DFT results

Compound; System; Theory; Remark; Result
hydroxylated α-cristobalite SiO2(101) (single silanols, 4.9 OH/nm²); band of the Si-O stretch of O bonded to In and Si (one mode per cell) at the reacting site before the step In-O-H* + HfCl4 → In-O-HfCl3* + HCl (earlier: InMe3 binds at O-H and loses Me as CH4, then H2O replaces the grafted group's Me with OH, releasing CH4 (twice)), cell covering 1.6 square nanometres; r2SCAN+rVV10; -; "⟨d⟩ of the stretching bonds 1.593 angstrom; axial component of the bond's Cartesian interatomic force constant 31.5 eV/Å²; fraction of the band's vibrational character from the assigned motion 77 %"
hydroxylated m-HfO2(-111) (2.3 terminal OH and 2.3 μ-OH per nm²); "band of the Hf-O stretch of OH bonded to two Hf (mixed with the antisymmetric W-F stretch of F bonded to Hf and W; antisymmetric Hf-O stretch of O bonded to three Hf and W; the lower in wavenumber of 2 such; one mode per cell) at the reacting site after the step O-H* + WF6 → O-WF5* + HF, cell covering 1.3 square nanometres"; rev-vdW-DF2; "other bonds also changed, which the equation doesn't show; the product may have lower forms"; ⟨d⟩ of the stretching bonds 2.152 angstrom
clean amorphous InGaZnO4 surface; band of the antisymmetric C-H stretch of CH3 bonded to Al (2 modes per cell) at the reacting site after the step AlMe2* → AlMe* + Me* (earlier: AlMe3 monomer dissociates at its bond to Me), cell covering 1.2 square nanometres; r2SCAN+rVV10; "one small patch, and a learned potential made the glass; the product may have lower forms"; "⟨d⟩ of the stretching bonds 1.095 angstrom; axial component of the bond's Cartesian interatomic force constant 29.9 eV/Å²"
bare β-Si3N4(0001); "band of the C-H stretch of CH3 bonded to two Si (the 3rd highest in wavenumber of 3 such; one mode per cell) at the reacting site after the step SiMe3(NMe2) → SiMe3* + NMe2*, 1.5 nm² cell"; rev-vdW-DF2; the product may have lower forms; ⟨d⟩ of the stretching bonds 1.139 angstrom
(110)-oriented silicon with hydrogen surface termination outside the reaction site; "band of the symmetric C-H stretch of CH3 bonded to Ga (mixed with the symmetric C-H stretch of CH3 bonded to Si; 2 modes per cell) at the reacting site after the step Ga(CH3)3(g) → Ga(CH3)2* + CH3* (at two bonded surface atoms (bare Si and bare Si)), cell covering 1.3 square nanometres"; r2SCAN+rVV10; the product may have lower forms; "⟨d⟩ of the stretching bonds 1.094 angstrom; axial component of the bond's Cartesian interatomic force constant 30.2 eV/Å²; fraction of the band's vibrational character from the assigned motion 79 %"